## Ge7SnSi2 [No. 44]
PBEsol results
energy of mixing from Ge7Si3 and Ge7Sn3 in the Cm structure: 18.44 meV/atom